Computed values

interfacial Au in the Ru(0001)/Ti-TiN(111) coincidence interface (Ti-terminated TiN), one impurity atom per 1.01 nm², near-coincidence match of 16:13 surface cells, in-plane rotation 13.9°, misfit accommodated by straining TiN 0.3% and 0.3% by DFT (PBEsol) (remark: not checked against measurements; an idealized interface, with no sites tried inside the TiN) => min E<sub>seg</sub> vs. substitutional solute in bulk Ru (E<sub>seg</sub> < 0: segregation favored) -0.95 eV
WCl<sub>5</sub> adsorbate on the (010) face of fluorinated β-Ga<sub>2</sub>O<sub>3</sub>, 2.9 terminal F/nm² and 8.7 bridging F/nm², coverage 0.73 per nm², reacted: split into WCl4 (on F and Ga) and Cl (on Ga), 1 W-Cl bond opened by r2SCAN+rVV10 (remark: not checked against measurements; the surface is metastable, as it has a lower form; other products may be lower) => E<sub>ads</sub> for reactive adsorption from the gas phase (negative if exothermic) -2.58 eV
hydroxyl-terminated α-Al<sub>2</sub>O<sub>3</sub>(0001) at a bridging OH coverage of 15.3 nm⁻², O atom (in C4H10AlO3; bonded to H, O and Al; donating an H bond to O) of the adsorbed product of the step O-AlEt2* + O3 → O-AlEt(CH2CH2-OOOH)* (earlier: AlEt3 monomer binds at O-H and loses Et as C2H6), adsorbed at a surface density of 0.73 × 10¹⁴ per cm² by r2SCAN+rVV10 (remark: the product may have lower forms) => O–H bond length 1.02 Å, O-O bond distance 1.45 Å, O–Al bond length 2.12 Å, hydrogen-bond distance from the donated H to the O acceptor 1.57 Å, z − z(top heavy atom of the adsorbate-free surface) 2.2 Å
substitutional Mg on the Ru site in amorphous Ru<sub>50</sub>Ti<sub>50</sub>, mean of the per-site values by PBEsol on r2SCAN geometries (remark: not checked against measurements; a learned potential made the glass) => formation energy of the substitutional atom, bulk Mg and Ru references 0.99 eV
amorphous In-Ga-Zn oxide (In:Ga:Zn = 3:1:1), O atom (bonded to 3 In and 1 Zn; 3.07 Å from the defect) at an O vacancy with one H 2.2 Å away (charge -1; as H on metal; the missing O was bonded to 2 In and 1 Zn; the metals nearest to the vacant site are In at 1.6 Å, Zn at 1.7 Å, In at 2.4 Å, Ga at 3.3 Å and In at 3.5 Å) by LAK on r2SCAN geometries (remark: such values missed their lab check; a learned potential made the glass; it may ionize in a larger cell; metals trap two of the electrons, and in HSE06 such forms are almost never as stable as charge +1) => NQCC C_Q for ¹⁷O -1.76 MHz
amorphous indium gallium zinc oxide with an atomic ratio of In:Ga:Zn = 1:4:1, O atom (bonded to 2 Ga and 1 Zn; 3.34 Å from the defect) at an O vacancy (charge 0; the missing O was bonded to 1 In, 1 Ga and 2 Zn; nearest metals Zn at 1.7 Å, In at 1.7 Å, Zn at 1.8 Å, Ga at 2.4 Å and Ga at 3.6 Å) by HSE06 on r2SCAN geometries (remark: such values missed their lab check; a learned potential made the glass; the sign means little, as η is near 1) => NQCC C_Q for ¹⁷O -3.80 MHz
Si<sub>0.5</sub>Ge<sub>0.5</sub> grown pseudomorphically on Si(001), Ge atom (bonded to 4 Si at 2.40 to 2.60 Å; 2.2 Å from the defect's centre; 0.9 Å into the Si0.5Ge0.5 from the interface) at a Si vacancy (charge -2; 2.1 Å into the Si0.5Ge0.5 from the interface) in a stack by r2SCAN ΔSCF on HSE06 geometries (remark: atoms' shifts narrowly missed their lab check; one small model of the interface) => Ge 2p core-level shift relative to the mean binding energy inside defect-free Si<sub>0.5</sub>Ge<sub>0.5</sub> -0.81 eV
4H-silicon carbide in P6<sub>3</sub>mc, Be dopant on a Si site next to a vanadium dopant on a Si site, 4H polytype, charge 0, spin 1/2, on the hexagonal site of Si and the quasi-cubic site of Si, about C1 symmetry, nucleus: Si with 4 C at 1.86 to 1.90 Å, 1.86 Å from the atom with the most spin, the 3rd highest in isotropic coupling's size of 3 such by r2SCAN on HSE06 geometries => Voronoi spin population of the atom 0.001 electrons
Ir(EtCp)(CO)2 adsorbed on Ir(111) precovered with 5.6 CO per nm², periodic surface cell of 1.61 square nanometres by rev-vdW-DF2 (remark: this method missed its lab check on clean surfaces) => chemisorption or physisorption energy (negative if bound) -2.66 eV
W_3/SiO<sub>2</sub>(101) (α-cristobalite, 2.4 OSiMe3 nm⁻², 2.4 OH nm⁻²), most stable isomer not lying flat on the surface by r2SCAN+rVV10 (remark: may include a change of the surface itself; an atom lies within the surface) => r<sub>min</sub>(W-W) within the cluster 2.21 Å, shortest interatomic distance to H in the surface 2.29 Å, net atomic charge summed over the cluster, Bader method 0.37 e, cluster-projected net spin moment, Hirshfeld scheme 0.0 μB, cluster/support interaction energy with the isolated cluster kept at its adsorbed geometry (positive for attraction) 1.96 eV
Mo(110) slab with a p(2×1) array of O adatoms in threefold-coordinated hollows (½ monolayer), N atom (bonded to 2 C and Hf; one of 2 alike) of intact adsorbed Hf(NEtMe)4, adsorbed at a surface density of 0.55 × 10¹⁴ per cm² by r2SCAN on r2SCAN+rVV10 geometries (remark: at best metastable, as a reacted form is lower) => Bader effective charge of nitrogen in the ground state -1.27 e, q<sub>Bader</sub>(N) with the core hole (hole charge included) -1.19 e, core-hole-induced increase in the adsorbate's Bader electron count (overestimates CT) 0.44, spread of initial-state N 1s binding-energy shifts over like sites (maximum minus minimum) 0.19 eV
AlN(0001) surface with three F atoms per four surface Al atoms, O atom (bonded to Mo, and to Al of the surface; one of 2 alike) of intact adsorbed MoO2Cl2, adsorbed at a surface density of 1.00 × 10¹⁴ per cm² by r2SCAN on r2SCAN+rVV10 geometries (remark: the slab has an unscreened polarization field; a bond of the surface opens) => Bader effective charge of oxygen in the ground state -1.00 e, q<sub>Bader</sub>(O) with the core hole (hole charge included) -0.67 e, core-hole-induced increase in the adsorbate's Bader electron count (overestimates CT) 0.20